DFT results

Within CHGNet 0.3.0+D3(BJ) (machine-learned potential), a (10-10)-oriented F6 Rb2 Sn1 surface [P-3m1] (film thickness 10.7 Å) is found to have a surface energy of 0.27 J m⁻².
Within revPBE, a (100)-oriented rutile WO2 surface [P42/mnm] (film thickness 10.0 Å) (remark: doubtful: it includes the strain energy of another functional's geometry) is found to have a surface energy of 1.41 J m⁻².
The (110) surface of NiS [Fm-3m] (9.9 Å film) was studied in PET-OMat-S (machine-learned potential), where its surface energy equals 0.58 J m⁻².
Within GGA-PBE, a (111)-oriented In surface [Im-3m] (film thickness 14.3 Å) (remark: doubtful) is found to have a surface energy of 0.30 J m⁻². Experiment gives In (I4/mmm) a mean surface energy of 0.63 J/m² (generally measured just below melting point).
a (010)-oriented Cu2 Ge1 Se3 surface [Cc] (film thickness 11.9 Å) was studied in r2SCAN+D3(BJ)-ATM (remark: doubtful: it includes the strain energy of another functional's geometry), where its surface energy equals 0.53 J m⁻².
Within WC, a (010)-oriented Mo1 Nb1 surface [Cmmm] (film thickness 13.8 Å) (remark: doubtful: it includes the strain energy of another functional's geometry) is found to have a surface energy of 2.71 J m⁻².
Within LDA, a (100)-oriented Nb1 O4 W1 surface [Cmmm] (film thickness 10.5 Å) (remark: doubtful: it includes the strain energy of another functional's geometry) is found to have a surface energy of 1.95 J m⁻².
a (11-20)-oriented Mg1 N2 Si1 surface [R3m] (film thickness 7.7 Å) was studied in SevenNet-0 (machine-learned potential), where its surface energy equals 0.99 J m⁻².